formula & case & theory & remark & adsorption energy of the intact molecule, negative when bound [eV] \\
\hline
amorphous HfO₂ surface with an OH density of 6.7 nm⁻² & Hf(NO3)4 adsorbed on a full inhibitor layer of acetic acid (bound by AcOH + OH* → C2H3O2* + H2O; 6.7 per nm²), 1.19 nm² cell & HSE06-D3(BJ)//r2SCAN+rVV10 & not checked against measurements; one patch of a glass that a learned potential made & -1.66 \\
bare W(110) & MoCl5 adsorbed on a full inhibitor layer of butylsilane (bound by SiH3(nBu) → SiC4H11* + ½ H2; 4.7 per nm²), 1.48 nm² cell & optB88-vdW//r2SCAN+rVV10 & not checked against measurements; the adsorbed precursor is ionized, so this holds only at about one per cell & -1.36 \\